Simulation summary

vdW-DF2 predicts that the (101̄0) surface plane of TiIrP [P6̄2m] (5.4 Å thick film) has a workfunction of 4.56 eV. r²SCAN+rVV10 predicts that In substituting for Ni in rutile NiF2 [P42/mnm] (1 in 8) has an energy of substitution of 0.67 eV.